Calculated properties

formula & space group & case & functional & remark & result \\
\hline
TiN (100), bare & - & reaction HfCl4 → HfCl3* + Cl*, 1.16 nm² cell, gas at 10 Pa & transition-state theory on optB88-vdW//r2SCAN+rVV10 & r2SCAN+rVV10 missed its lab check on sticking probabilities; the product can fall back, so it assumes a further step that takes 1 s & log₁₀ of the net reaction rate per surface site (s⁻¹) at 150 °C, side reactions ignored -15.5; log₁₀ of the net reaction rate per surface site (s⁻¹) at 250 °C, side reactions ignored -12.2; log₁₀ of the net reaction rate per surface site (s⁻¹) at 350 °C, side reactions ignored -10.0; log₁₀ of the net reaction rate per surface site (s⁻¹) at 450 °C, side reactions ignored -8.5 \\
3C-SiC & F-43m & interstitial H, 3C polytype, charge +1, Cs symmetry, local vibrational mode: the highest of 2, mainly a stretch of C-H & r²SCAN & the neighbours' giving way would lower it by roughly 2% & anharmonic fundamental frequency in the independent-mode approximation 2545 1/cm; first-overtone band position including anharmonicity 4874 1/cm; anharmonic fundamental wavenumber with deuterium substituted for hydrogen 1914 1/cm; frequency ratio r = ω_H/ωD including anharmonicity 1.330; (ν_anh − ν_harm)/ν_harm -7.3 % \\
underdense amorphous InGaZnO4 of density 4.75 g/cm³ & - & O atom (bonded to 2 In and 2 Zn; 3.79 Å from the defect) at an O vacancy holding two H (charge +2; as one H on metal and a hydroxyl; the missing O was bonded to 2 In, 1 Ga and 1 Zn; nearest metals Zn at 2.0 Å, Ga at 2.1 Å, In at 2.6 Å, In at 2.7 Å and Ga at 3.3 Å) & HSE06 on r2SCAN geometries & such values missed their lab check; a learned potential made the glass & ¹⁷O quadrupole coupling constant (C_Q) 2.79 MHz \\
Mo(CO)6 adsorption on Si(100)-2×1 with a single H on each atom of every dimer & - & coverage 0.85 per nm², intact & rev-vdW-DF2//r2SCAN+rVV10 & not checked against measurements & adsorption energy, negative when adsorption is favourable -0.37 eV \\
body-centered cubic lithium & - & r2SCAN structure & r²SCAN & - & specific Sharvin conductance, (001) plane 0.775 ×10¹⁵ S/m²; specific Sharvin conductance, (110) plane 0.769 ×10¹⁵ S/m²; specific Sharvin conductance, (111) plane 0.792 ×10¹⁵ S/m² \\
the reaction SiH3N(CH3)2* → N(CH3)2* + SiH3* on Si-terminated NiSi2(111) & - & - & rev-vdW-DF2 & not checked against measurements & reaction energy for separately adsorbed reactants and products -0.47 eV \\
gas-phase abstraction Ru(CH2CHCHCH2)(PhEt) + H → Ru(cyclo[C(CH2CH2)CHCHCHCHCH])(CH2CHCHCH2) + H2 & - & PhEt: ethylbenzene & r2SCAN-D4//ωB97X-D3(BJ) & the same calculation in ωB97M-V missed its lab check on activation energies & ΔH‡(298 K) relative to separated reactants on the doublet surface 11.1 kJ/mol \\
surface reaction NH2NH_ads → NHNH_ads + H_ads on Ru(0001) with 11.8 × 10¹⁴ cm⁻² of preadsorbed O & - & 1.02 nm² cell & RPBE//rev-vdW-DF2 & - & Ea from the adsorbed reactant 1.69 eV; Ea of the reverse step, with the products adsorbed apart as the reference 0.67 eV; coverage-induced shift of the transition-state energy from its clean-surface value, both relative to the gas phase 1.16 eV \\
hydroxylated monoclinic HfO2(-111), with 2.3 terminal OH and 2.3 bridging OH per nm² & - & F atom (bonded to Hf of the surface; accepting an H bond from O; one of 2 alike) of reacted F2 (split into 2 × F (on Hf)), coverage 0.76 per nm² & PBEsol ΔSCF on r2SCAN+rVV10 geometries & its lab check passed, but had no case like this; other products may be lower & F 1s binding energy (referenced to the vacuum level of the adsorbate-free surface, calibrated to one measured line) 689.25 eV \\
the reaction CHNH2* → CNH2* + H* on Co/Si-terminated CoSi(100) & - & - & RPBE//rev-vdW-DF2 & not checked against measurements & reaction energy for separately adsorbed reactants and products 0.58 eV \\
gas-phase dissociation MoEtCl4⁻ → MoCl4⁻ + C2H5 & - & - & ωB97M-V//ωB97X-D3(BJ) & not checked against measurements & E_diss at 0 K 1.75 eV \\
a-InGaZnO (In:Ga:Zn = 1:1:2) & - & O atom (bonded to 1 Ga and 2 Zn; 3.71 Å from the defect) at interstitial H (charge +1; as a hydroxyl; nearest metals Ga at 2.3 Å, Zn at 2.4 Å, Zn at 2.5 Å, Zn at 2.6 Å and In at 3.1 Å) & r²SCAN & not checked against measurements; a learned potential made the glass; without the cell's charged background, about 0.2 eV higher per unit of positive charge; with the core hole its sign may differ & initial-state O 1s core-level shift (CLS) from the mean O binding energy in the defect-free film -0.51 eV; initial-state O 1s core-level binding energy shift relative to the same atom in the defect-free structure 0.15 eV \\
Mo(110)/TiN/Mo(110) heterostructure with bcc Mo and a melt-and-quench TiN layer of about 15 Å & - & the lowest in energy of 3 small samples, listed from the bottom up, close-packed rows parallel & r²SCAN & this method missed its lab check; a learned potential made the glass & rigid work of separation at the weakest rigid cut 4.50 J/m²; relaxed W_sep at the weakest rigid cut 3.47 J/m²; rigid W_sep at the lower Mo/TiN interface 4.59 J/m²; W_sep (rigid), TiN to upper Mo 5.84 J/m² \\
polar orthorhombic HfO2 (space group 29) with cation-site In at 12.5% and compensating O vacancies on 3.12% of the O sublattice & - & stress-free, one quasi-random Hf28In4O62 cell, uniform polarization reversal with oxygen crossing the cation planes, through Pbcm & r2SCAN+rVV10 & - & volume per cation site (TS) 32.95 Å3; calculated bandgap (at the transition state) 3.64 eV \\
neutral Li atom interacting with a neutral Si atom in vacuum & - & lowest electronic state found, spin-unrestricted & scalar-relativistic r2SCAN & - & 2M_S at R = 2 Å 3 \\
a single Al adatom at a B step (with a triangular microfacet) of Co(0001) & - & - & r2SCAN+rVV10 & this method missed its lab check on barriers & energy barrier for adatom hops across the upper terrace 0.133 eV; hop barrier for an adatom attached at the step's foot, moving along the step 0.183 eV; E_hop for descent over the step (from the upper edge) 0.593 eV; ES barrier for descent by hopping, E_saddle(step) − E_saddle(terrace) 0.565 eV; Ea for step descent by exchange (initial state at the upper step edge) 0.114 eV; ΔEES for the exchange mechanism, ETS(descent) − ETS(terrace) 0.086 eV \\
amorphous In-Ga oxide (In:Ga = 2:1) & - & O atom (bonded to 2 In and 1 Ga; 3.04 Å from the defect) at an O vacancy (charge +2; the missing O was bonded to 3 In and 1 Ga; nearest metals In at 2.1 Å, Ga at 2.1 Å, In at 2.4 Å, In at 2.7 Å and Ga at 3.1 Å) & r²SCAN & such values missed their lab check; a learned potential made the glass & ¹⁷O quadrupole coupling constant (C_Q) 4.33 MHz; EFG tensor asymmetry 0.42 \\
the gas-phase dissociative electron attachment e⁻ + TiF4(NCMe) → TiF3(NCMe) + F⁻ & - & NCMe: acetonitrile & r2SCAN-D4//ωB97X-D3(BJ) & not checked against measurements & thermodynamic threshold energy at 0 K 2.42 eV \\
wurtzite-type CoO(0001) surface with a bridging OH coverage of 5.7 nm⁻² (model of the native oxide of Co) & - & MoCl5 adsorbed on a full inhibitor layer of acetic acid (bound by AcOH + OH* → C2H3O2* + H2O; 5.7 per nm²), 1.40 nm² cell, gas at 10 Pa & transition-state theory on optB88-vdW//r2SCAN+rVV10 & not checked against measurements; its electronic state is in doubt; the adsorbed precursor is ionized, so this holds only at about one per cell; this method nearly closes the oxide's gap; with estimated vibrations & log10(equilibrium coverage) of the molecularly adsorbed species at 400 °C, as a fraction of sites and with reactions neglected -5.2 \\
β-Si3N4(0001) (NH2: 6.0 nm⁻², NH: 6.0 nm⁻²) & - & band of the bend of NH bonded to two Si (one mode per cell) at the reacting site before the step N-MoF5* + NH3 → N-MoF4(NH2)* + HF (earlier: MoF6 binds at N-H and loses F as HF; one surface proton had also moved), 1.5 nm² cell & rev-vdW-DF2 & such values missed their lab check in r2SCAN+rVV10 & ω_harm 1201 1/cm \\
gas-phase silylation Ni(CH2CHCH2)Cp + SiH2Cl2 → Ni(SiHCl2)Cp + CH3CHCH2 & - & - & ωB97X-D3(BJ) & - & Ni–C bond distance (reacting bond, first reactant) 1.94 Å; Mayer bond order of the first reactant's reacting nickel–carbon bond 1.96; net charge on the Ni atom in reactant 1 by Hirshfeld partitioning 0.10 e; d(H–Si) of the reacting bond in the second reactant 1.47 Å; Mayer bond index for the H-Si bond that reacts in the second reactant 0.94 \\
MoCl5(ads) → MoCl4(ads) + Cl(ads) on Si-terminated tetragonal MoSi2(112) & - & - & optB88-vdW//rev-vdW-DF2 & the same calculation in rev-vdW-DF2 missed its lab check & Ea from the adsorbed reactant 0.01 eV; apparent activation energy relative to the gas-phase reactant -3.44 eV \\
EtI adsorbed on bare Mo(110) & - & coverage 0.89 per nm², intact & rev-vdW-DF2 & at best metastable, as a reacted form is lower in r2SCAN+rVV10 & d_min(I_ads-Mo_surf) 2.81 Å \\
CuCl* + B* → Cu* + BCl* on Cu(111) & - & - & optB88-vdW//rev-vdW-DF2 & this method puts whole depositions too far uphill & reaction energy for separately adsorbed reactants and products -1.01 eV \\